Calculated properties

## Ag2Cu2YZn2 (Imm2, No. 44)
PET-OMat-S (machine-learned potential) results
average volume per atom: 16.8 Å³ per atom